At the vdW-DF-cx level, the (100) facet of LaPtAuAl5 in Imm2, orthorhombic (8.3 Å film) shows an E_vac − EF of 4.0 eV.

At the r2SCAN level, the (010) facet of CaY2Te3 in Immm, orthorhombic (9.2 Å film) shows an E_vac − EF of 2.7 eV.

At the PBEsol level, a (100) film of ScHfSn (about 8 Å thick ({110} on the underlying tetragonal axes), with Ti for the outermost Sc) shows an E_vac − EF of 4.0 eV.

At the HSE06 level, a (110)-oriented slab of Ni2AgSi (about 8 Å thick (on the ordered crystal's own axes), with Cu for the outermost Ag) shows an E_vac − EF of 4.6 eV.

According to r2SCAN+SOC, the (10-10) facet of PtPd2Au in R-3m, rhombohedral (8.0 Å film) has an E_vac − EF of 5.2 eV.

At the r2SCAN level, the (10-10) facet of Y3PdIn2Al3 in P-62m, hexagonal (6.2 Å film) shows an E_vac − EF of 3.4 eV.

At the r2SCAN level, a (101)-oriented slab of LaPdBi2 (about 8 Å thick (on the ordered crystal's own axes), with As for the outermost Bi) shows an E_vac − EF of 4.1 eV.

According to PBEsol, a (100)-oriented slab of Rh6CoPt2 (about 11 Å thick (on the ordered crystal's own axes), with Ru for the outermost Rh) has an E_vac − EF of 4.8 eV.

At the HSE06 level, the (100) facet of Hf6FeNi in I4/mmm, tetragonal (6.7 Å film) shows an E_vac − EF of 3.8 eV.

According to mTASK, the (001) facet of IrRh8 in I4/mmm, tetragonal (7.6 Å film) has an E_vac − EF of 4.6 eV.

According to HISS, the (10-10) facet of Ti2InN MAX phase (7.9 Å film) has an E_vac − EF of 3.8 eV.

At the WC level, the (100) facet of Ti8Si in I4/mmm, tetragonal (17.2 Å film) shows an E_vac − EF of 2.9 eV.